First-principles data

At the LDA level, In1 Sc1 Y1 Zn1 (P4_2/mmc) shows a formation energy of -0.44 eV per atom. According to r2SCAN+SOC, the (100) surface of SrAg4 (I4/mmm) (8.6 Å film) has a work function of 3.32 eV. At the HSE06 level, Mg1 Pd2 Zr1 (Cmcm) shows a calculated band gap of 0.00 eV. According to HSE06, a neutral C interstitial in TaV2W3 (P4/mmm) (24-atom cell) has a density of states within about 0.4 eV of the Fermi level of 0.555 states/eV per atom. At the r²SCAN level, Ca1 P4 (P2_1/c) shows a hole mass (harmonic mean over directions) of 0.576 m_e. At the GGA-PBEsol level, the neutral point defect Vac_{Ru} in Pd1 Ru1 Zr2 (P4/mmm) (32-atom cell, from the pure elements) shows a formation energy of 1.75 eV. At the PET-OMAD-S (machine-learned potential) level, L12 Mg3In (Pm-3m) shows a longitudinal speed of sound in a polycrystal of 4.179 km/s, a transverse speed of sound in a polycrystal of 2.243 km/s and an elastic Debye temperature of 266.1 K. At the SCAN+rVV10 level, a (1 0 1)-oriented surface of Nb4 Si3 W1 (I4/mcm) (11.2 Å film) shows a work function of 4.12 eV. According to EAM (force field), Al1 Pd2 Pt1 (P4/mmm) has a bulk modulus of 202 GPa. At the r2SCAN+SOC level, the neutral point defect Cu_{Ga} in Cu1 Ga1 Mg4 (C2/c) (24-atom cell) shows a density of states within about 0.4 eV of the Fermi level of 0.352 states/eV per atom. At the SevenNet-l3i5 (machine-learned potential) level, Ir1 Pd1 Yb1 (Imma) shows a bulk modulus of 146 GPa. According to GGA-PBEsol, a (0 0 1)-oriented surface of Cl1 Tl1 (Fm-3m) (9.5 Å film) has a surface energy of 0.10 J/m². At the r²SCAN level, the (11-20) surface of CoPdSi4 (R-3m) (5.8 Å film) shows a mean distance to the nearest neighbour of 2.294 Å, a distance between the film's outermost nuclei of 3.949 Å and a shortest distance between two atoms of 2.243 Å. According to HSE03, a nanosheet of ordered SnS0.25Se1.75 (Cm) (1 layer) has a calculated smallest direct gap of 1.433 eV and a hole mass (harmonic mean over directions) of 0.344 m_e. At the HSE06 level, C4 Cu4 N4 S3 Se1 (Cm) shows a volume of 18.6 Å³ per atom. At the r²SCAN level, Mo1 Si4 Ti3 (Pm) shows a density of states within about 0.4 eV of the Fermi level of 0.546 states/eV per atom.